tetragonal TaNi14Sn in P4/mmm / r²SCAN / volume per atom 11.4 Å³ per atom